Calculations on HfO2:Y with a 3-fold VO beside the dopant (Δμ(O) = −3.9 eV) with VASP (PBEsol, Makov-Payne) (remark: Fermi level 2 eV below the conduction edge) yield an energy of formation of 1.38 eV.